Zr4Ta2SiC4 (space group C2/m), P = 8 GPa by optB88-vdW => density of electronic states g(E) within roughly 0.4 eV on either side of the Fermi level 0.331 states/eV per atom
HfTa2VO8 (space group C222) by PBEsol => density of electronic states g(E) within roughly 0.4 eV on either side of the Fermi level 0.364 states/eV per atom, spin polarisation near the Fermi level 82.63 %, largest single-site spin moment (m_max) 2.174 μ_B
ReWCr10 (space group P-1), under biaxial strain of +3% in the (001) plane by PBEsol => density of electronic states g(E) within roughly 0.4 eV on either side of the Fermi level 0.936 states/eV per atom, strain energy 32.06 meV/atom, average of the two in-plane principal stresses (tension taken as positive) 13.50 GPa
ordered Ag4Al1.5Ga1.5 (space group Pm), Pm ordering, 67% unlike pairs by BLYP => density of electronic states g(E) within roughly 0.4 eV on either side of the Fermi level 0.286 states/eV per atom
Ca2Ir2Al7Cd (space group P2/m) by r2SCAN => density of electronic states g(E) within roughly 0.4 eV on either side of the Fermi level 0.323 states/eV per atom
C10H6As4O4 (space group Fmmm) by optB88-vdW => density of electronic states g(E) within roughly 0.4 eV on either side of the Fermi level 0.062 states/eV per atom
CuPTe3 (space group P4_2/mnm), under biaxial strain of -2.25% in the (001) plane by MS-PBEl => density of electronic states g(E) within roughly 0.4 eV on either side of the Fermi level 0.430 states/eV per atom
Sr3Au6Zn3AlGa2 (space group F222), under biaxial strain of -1.5% in the (010) plane, other dimensions fixed by PBEsol => density of electronic states g(E) within roughly 0.4 eV on either side of the Fermi level 0.452 states/eV per atom, strain energy 4.980 meV/atom, average of the two in-plane principal stresses (tension taken as positive) -2.446 GPa
Sr3Cu2Zn2As4 (space group P-3m1), +1.2% biaxial strain in the (0001) plane by r2SCAN => density of electronic states g(E) within roughly 0.4 eV on either side of the Fermi level 0.032 states/eV per atom, strain energy 2.914 meV/atom, average of the two in-plane principal stresses (tension taken as positive) 1.731 GPa
Mn4Fe8CoNi (space group C2) by r2SCAN (remark: doubtful: the result may owe much to the strain of another method's geometry) => density of electronic states g(E) within roughly 0.4 eV on either side of the Fermi level 0.994 states/eV per atom, spin polarisation near the Fermi level -9.19 %, largest single-site spin moment (m_max) 3.079 μ_B
TiSn2NbSe8 (space group P3m1) by vdW-DF-cx => density of electronic states g(E) within roughly 0.4 eV on either side of the Fermi level 0.339 states/eV per atom
UPdSb2 (space group P4/nmm), under biaxial strain of +3% in the (001) plane, other dimensions fixed by HSE06 (remark: doubtful: the cells may be in different spin or electronic states, so their differences needn't come from the stated change) => density of electronic states g(E) within roughly 0.4 eV on either side of the Fermi level 0.478 states/eV per atom, largest single-site spin moment (m_max) 2.477 μ_B